Calculations on a Fe-for-Co substitution in LaRh₂CoB (P2/m) (substitution level 1/6) with HSE06 hybrid DFT (remark: doubtful: the cells may differ in a second way, such as a distortion that only some of them made, so their differences needn't come from the stated change) yield a D(E) averaged from about 0.4 eV below to about 0.4 eV above EF of 0.272 states/eV per atom, a spin polarization around the Fermi energy of -9.04 %, a total spin magnetic moment of the cell of 11.55 μ_B and a max. atomic spin moment ms of 2.615 μ_B.
Calculations on a neutral In-on-Zn antisite defect in AgZn₄In (F-43m) (supercell of 24 atoms) with r²SCAN+SOC (remark: doubtful) yield a D(E) averaged from about 0.4 eV below to about 0.4 eV above EF of 0.321 states/eV per atom.
Calculations on Cr substituting for Ti in rock-salt TiC (Fm-3m) (1 in 16) with DFT (PBEsol) yield a D(E) averaged from about 0.4 eV below to about 0.4 eV above EF of 0.289 states/eV per atom.
With DFT (PBEsol), we obtain for a neutral Al-on-Ti antisite defect (site 1 of 2) in Ti₄AlAsN₂ (P-6m2) (supercell of 32 atoms) a D(E) averaged from about 0.4 eV below to about 0.4 eV above EF of 0.452 states/eV per atom.